Simulation summary

Compound & Symmetry & System & Method & Remark & Result \\
\hline
SiFI3 adsorbed on silicon-terminated ZrSi2(021) (lattice axes c < a < b) & - & - & r²SCAN+rVV10//rev-vdW-DF2 & the same calculation in rev-vdW-DF2 missed its lab check; some starts fell apart, so it may be short-lived & adsorption energy (negative if bound) -0.70 eV; formation energy (against HF(g), SiH4(g), HI(g) and H2(g)) -4.03 eV \\
anatase (TiO$_2$) & - & manganese-for-titanium substitution, net spin 2 μB at charge +1 and 3 μB at charge 0 & HISS & the same atoms are lower as another defect; the spin is unsure; may be a broken-symmetry spin state; such barriers missed their lab check, and real ones can be far lower & classical capture barrier from the configuration-coordinate curves (electron capture at charge +1) 0.59 eV; Marcus capture barrier (electron capture at charge +1) 0.48 eV \\
cubic TaC & Fm$\bar{3}$m, #225 & interstitial magnesium (Mg$_{\mathrm{i}}$) diffusion & PBEsol on r²SCAN geometries & not checked against measurements & migration barrier (in all three dimensions) 1.68 eV; solution energy at the highest saddle (against bulk Mg) 11.64 eV \\
tetragonal SrTiO$_3$ & - & osmium-for-titanium substitution, charge -1, spin 1/2, about C4h symmetry, nucleus: O with 2 Ti at 1.92 to 1.99 Å and 2 Sr at 2.66 to 2.71 Å, 4.4 Å from the atom with the most spin, mean of 8 alike & r²SCAN on HSE06 geometries & some of the distortion may be the host's own & quadrupole coupling eQVzz/h of ¹⁷O -0.88 MHz; net spin on the atom (in its Voronoi cell) 0.000 electrons \\